HSE06 predicts that Zr4FeNi (space group P4/mmm) (remark: doubtful) has a lowest ω_opt(Γ) (< 0 if imaginary) of -276.6 cm⁻¹.

PBEsol predicts that Ag2GeS2Te (space group Imm2) has a lowest ω_opt(Γ) (< 0 if imaginary) of 32.61 cm⁻¹.

HSE06 gives Ba₂IrH₅ (space group #107) a lowest ω_opt(Γ) (< 0 if imaginary) of 87.71 cm⁻¹.

PBEsol predicts that CsAcSeTe (space group #160) ([0001] axis strained uniaxially by -1.6%) has a lowest ω_opt(Γ) (< 0 if imaginary) of 50.42 cm⁻¹.

rigid-ion Morse (force field) gives hexagonal Gd2O3 (space group P-3m1) (-3.6% biaxial strain in the (10-10) plane, other dimensions held) a lowest ω_opt(Γ) (< 0 if imaginary) of 99.25 cm⁻¹.

HSE06 predicts that BaCaSnO₄ (space group #63) (lattice fixed to that of BaSrSnO₄) has a lowest ω_opt(Γ) (< 0 if imaginary) of -156.2 cm⁻¹.

SevenNet-l3i5 (machine-learned potential) gives La₂GaGe (space group #225) a lowest ω_opt(Γ) (< 0 if imaginary) of 88.61 cm⁻¹.

PBEsol gives VAu₄ (space group #139) (ε_biax = +3% in the (001) plane) a lowest ω_opt(Γ) (< 0 if imaginary) of 57.33 cm⁻¹.

PBEsol gives L10 NbIr (-1.5% strain along [100], no Poisson relaxation) a lowest ω_opt(Γ) (< 0 if imaginary) of 157.3 cm⁻¹.

rVV10 predicts that HfSn₃S₃Se₅ (space group #156) has a lowest ω_opt(Γ) (< 0 if imaginary) of 14.69 cm⁻¹.

PET-OMat-S (machine-learned potential) gives CaC2N2Se2 (space group C2/c) (+1.2% uniaxial strain along [010]) a lowest ω_opt(Γ) (< 0 if imaginary) of -69.68 cm⁻¹.

HSE06 gives BaLa₂Ru (space group #160) a lowest ω_opt(Γ) (< 0 if imaginary) of 13.34 cm⁻¹.

r2SCAN predicts that Sn₄SiGe₅ (space group #44) (ε_biax = -2% in the (010) plane) has a lowest ω_opt(Γ) (< 0 if imaginary) of 37.50 cm⁻¹.

PBEsol predicts that Lu4Se3S3 (space group Pmc21) has a lowest ω_opt(Γ) (< 0 if imaginary) of 38.14 cm⁻¹.

PET-OMat-S (machine-learned potential) predicts that MoSi2-type Ti₂Pd (space group #139) (ε_biax = -3% in the (100) plane) has a lowest ω_opt(Γ) (< 0 if imaginary) of 156.2 cm⁻¹.

HISS+SOC predicts that CaGeSeO6 (space group P312) has a lowest ω_opt(Γ) (< 0 if imaginary) of 196.4 cm⁻¹.

PET-OMat-S (machine-learned potential) predicts that Ag₃CuIn₂ (space group #6) ([001], [010] shear strain component = +1.5%) has a lowest ω_opt(Γ) (< 0 if imaginary) of 43.77 cm⁻¹.

vdW-DF2 gives TlHSe (space group I4mm) a lowest ω_opt(Γ) (< 0 if imaginary) of -64.91 cm⁻¹.

PET-MAD-S 1.6+D3(BJ) (machine-learned potential) predicts that Au2BrI (space group P-421m) (at 2 GPa) has a lowest ω_opt(Γ) (< 0 if imaginary) of 30.91 cm⁻¹.

r2SCAN gives Sr6Ag3AlSn2 (space group C2) (+2% uniaxial strain along [001]) a lowest ω_opt(Γ) (< 0 if imaginary) of 30.61 cm⁻¹.

r2SCAN gives Rh₃Ag₂Sb (space group #164) a lowest ω_opt(Γ) (< 0 if imaginary) of 78.61 cm⁻¹.

r2SCAN predicts that SiGeN₂O (space group #1) (ε_biax = -0.75% in the (001) plane) has a lowest ω_opt(Γ) (< 0 if imaginary) of 151.6 cm⁻¹.

PBEsol predicts that ZrNi₂P₂ (space group #139) has a lowest ω_opt(Γ) (< 0 if imaginary) of 158.5 cm⁻¹.

r²SCAN+D3(BJ) predicts that Hg₃GeS₄ (space group #1) has a lowest ω_opt(Γ) (< 0 if imaginary) of 29.85 cm⁻¹, an average high-frequency dielectric constant of 8.627 and a long-wavelength index of refraction (isotropic average) of 2.937.